At the optPBE-vdW level, GaNV3 in Cmcm shows a volume of 12.1 Å³ per atom.

At the PET-OMAD-S (machine-learned potential) level, CoNi2Al3 in P4/mmm shows a volume of 11.6 Å³ per atom.

At the rVV10 level, NbS2Se2Sn in P-6m2 shows a volume of 22.8 Å³ per atom.

According to r2SCAN meta-GGA, Ca2N2Se in C2/c (remark: doubtful: two programs disagree under PBEsol) has a volume of 18.7 Å³ per atom.